Simulation summary

Within LDA, Zn and Ti co-doped wurtzite Al₀.₆₇Sc₀.₃₃N (2.08% and 2.08% of cation sites, respectively) (stress-free, one quasi-random Al30Sc16TiZnN48 cell) (remark: the same calculation in r2SCAN+rVV10 missed its lab check) is found to have a kt2 (electromechanical coupling) of 28.6 %.
Zn and Ti co-doped wurtzite AlN (8.33% and 8.33% of cation sites, respectively) ((0001) film at +1% biaxial strain, one quasi-random Al40Zn4Ti4N48 cell) was studied in r2SCAN (remark: the same calculation in r2SCAN+rVV10 missed its lab check), where its kt2 (electromechanical coupling) equals 10.3 %.
Within LDA, wurtzite-type GaN with yttrium substituted on 33.3% of the cation sites ((0001) film at -3% biaxial strain, one quasi-random Ga32Y16N48 cell) (remark: not checked against measurements) is found to have a kt2 (electromechanical coupling) of 3.2 %.
hexagonal wurtzite Al₀.₇₅Sc₀.₂₅N with a cation-site Ti fraction of 8.33% and an anion-site C fraction of 8.33% (stress-free, one quasi-random Al32Sc12Ti4C4N44 cell) was studied in PBEsol (remark: the same calculation in r2SCAN+rVV10 missed its lab check), where its kt2 (electromechanical coupling) equals 22.5 %.
Within r2SCAN, wurtzite-type Al₀.₇₅Sc₀.₂₅N with boron substituted on 12.5% of the cation sites (stress-free, one quasi-random Al30Sc12B6N48 cell) (remark: the same calculation in r2SCAN+rVV10 missed its lab check) is found to have a kt2 (electromechanical coupling) of 19.8 %.
wurtzite-type GaN with boron substituted on 8.33% of the cation sites ((0001) film at +2% biaxial strain, one quasi-random Ga44B4N48 cell) was studied in PBEsol (remark: not checked against measurements), where its kt2 (electromechanical coupling) equals 2.2 %.
Zn and W co-doped wurtzite AlN (12.5% and 4.17% of cation sites, respectively) (stress-free, one quasi-random Al40Zn6W2N48 cell) was studied in PBEsol (remark: the same calculation in r2SCAN+rVV10 missed its lab check), where its kt2 (electromechanical coupling) equals 8.0 %.
wurtzite AlN with La on 33.3% of the cation sites ((0001) film at +1% biaxial strain, one quasi-random Al32La16N48 cell) was studied in r2SCAN+rVV10 (remark: this method missed its lab check), where its kt2 (electromechanical coupling) equals 4.0 %.
Within HSE06, wurtzite-structure Zn₀.₆₇Mg₀.₃₃O with 2.08% cation-site occupancy by zirconium and 2.08% charge-compensating metal-site vacancies (stress-free, one quasi-random Zn30Mg16ZrO48 cell) (remark: not checked against measurements) is found to have a kt2 (electromechanical coupling) of 16.9 %.
Within PBEsol, Sr and Zr co-doped wurtzite GaN (25% and 25% of cation sites, respectively) (stress-free, one quasi-random Ga24Sr12Zr12N48 cell) (remark: not checked against measurements) is found to have a kt2 (electromechanical coupling) of 12.7 %.
Within LDA, Ca and Zr co-doped wurtzite AlN (16.7% and 16.7% of cation sites, respectively) ((0001) film at -1% biaxial strain, one quasi-random Al32Ca8Zr8N48 cell) (remark: the same calculation in r2SCAN+rVV10 missed its lab check) is found to have a kt2 (electromechanical coupling) of 11.2 %.
Within r2SCAN+rVV10, wurtzite-type AlN with scandium substituted on 25% of the cation sites ((0001) film at -2% biaxial strain, one quasi-random Al36Sc12N48 cell) (remark: this method missed its lab check) is found to have a kt2 (electromechanical coupling) of 8.6 %.
Within PBEsol, wurtzite-type GaN with gadolinium substituted on 16.7% of the cation sites ((0001) film at +3% biaxial strain, one quasi-random Ga40Gd8N48 cell) (remark: not checked against measurements) is found to have a kt2 (electromechanical coupling) of 9.3 %.
Zn and Si co-doped wurtzite Al₀.₆₇Sc₀.₃₃N (8.33% and 8.33% of cation sites, respectively) (stress-free, one quasi-random Al24Sc16Si4Zn4N48 cell) was studied in LDA (remark: the same calculation in r2SCAN+rVV10 missed its lab check), where its kt2 (electromechanical coupling) equals 25.8 %.
Within r2SCAN, wurtzite-type ZnO with magnesium substituted on 16.7% of the cation sites ((0001) film at +1% biaxial strain, one quasi-random Zn40Mg8O48 cell) (remark: not checked against measurements) is found to have a kt2 (electromechanical coupling) of 12.5 %.
wurtzite-type Al₀.₈₃Sc₀.₁₇N with gadolinium substituted on 2.08% of the cation sites (stress-free, one quasi-random Al39Sc8GdN48 cell) was studied in LDA (remark: the same calculation in r2SCAN+rVV10 missed its lab check), where its kt2 (electromechanical coupling) equals 14.3 %.